Q: What does B3LYP-D4/C-PCM with 12 explicit outer waters give for [AlBr(H2O)5]²⁺ dissolved in water (octahedral, singlet)?
A: The average first-shell Al–Br distance is 2.552 Å, the average Al–O distance to the coordinated water molecules is 1.908 Å, the count of donated hydrogen bonds to outer-sphere water is 10 and the number of hydrogen bonds accepted from outer-sphere water molecules is 1.